Simulation summary

According to DFT-PBEsol, a single chlorine atom on the (100) face of gold (remark: the same calculation in r2SCAN+rVV10 missed its lab check on barriers) has a ΔE_hop, easy direction of 0.147 eV.
According to DFT-r2SCAN, an O atom (bonded to 1 Ga and 2 Zn; 2.75 Å from the defect) at interstitial H (charge +1; as a hydroxyl; nearest metals Ga at 2.3 Å, Zn at 2.6 Å, Zn at 2.6 Å, Ga at 3.1 Å and Zn at 3.1 Å) in amorphous ternary oxide containing gallium and zinc in a mole ratio of 2 to 1 (remark: not checked against measurements; a learned potential made the glass; without the cell's charged background, about 0.2 eV higher per unit of positive charge; with the core hole its sign may differ) has an O 1s binding energy shift in the initial-state approximation, relative to the O mean in the pristine film of -0.51 eV and an initial-state O 1s core-level shift (CLS) from the same atom's binding energy in the pristine structure of 0.22 eV.
At the DFT-r2SCAN level, near-interface Fe interstitial in Si4O5N2/Si(001) (0.2 Å into the Si from interface 2, bonded to 1 N + 4 Si at charge +2, bonded to 1 N + 5 Si at charge -1) (remark: one site in one model; one charge is only metastable; includes a wider rearrangement of the stack; not converged with the cell's size) shows a defect level (+2/+1) above E_V of silicon of -0.92 eV and a defect level (0/-1) above E_V of silicon of 1.11 eV.
According to CCSD(T)//ωB97X-D3(BJ), the homogeneous gas-phase silylation step CrO2Cl2 + Si2Cl6 → CrO2(SiCl3)Cl + SiCl4 (remark: not checked against measurements; a species has a lower, rearranged form) has a H(products) − H(reactants) at 298 K of -53.0 kJ mol⁻¹.
According to PBEsol (partly with r2SCAN force constants) + T-matrix and Boltzmann transport, the aluminum interstitial (Al_i) in 4H-silicon carbide (4H, q = +1, n_def = 1×10²⁰ cm⁻³, without phonon-carrier scattering, isotropic average) (remark: the same calculation in r2SCAN missed its lab check on dopants that give free carriers; the defect's scattering is probably a little low; from a small supercell, whose images affect the defect strongly) has a lattice thermal conductivity suppression (1 − κ_L/κ_L,0) at 300 K of 59 % and an additional thermal resistivity at 300 K of 3.3 m K/kW.
At the optB86b-vdW on r2SCAN geometries level, magnesium substituting for silicon (Mg_Si) in titanium monosilicide (TiSi) (Pnma, No. 62) (remark: not checked against measurements) shows a dissolution energy of Mg with elemental bulk Mg and Si as reference states of 2.62 eV.
According to rev-vdW-DF2, the band of the Si-O stretch of O bonded to Hf and Si (one mode per cell) at the reacting site before the step O-H* + O-HfCl3* → (O)2HfCl2* + HCl (earlier: HfCl4 binds at O-H and loses Cl as HCl) on amorphous SiO2 with 4.1 OH per nm² (1.5 nm² cell) (remark: not checked against measurements; one small patch, and a learned potential made the glass) has an IR band intensity per simulation cell (electric field along the surface normal) of 320 km/mol.
According to TASK, C on Si's site near the interface of pseudomorphic Si0.75Ge0.25 on Si(001) (Si side of interface 1, 2.0 Å in, site bound to 4 Si) (remark: one site in one model; shallow levels aren't counted) has a q (E_VBM ≤ E_F ≤ E_CBM, Si0.75Ge0.25) of 0.00 e.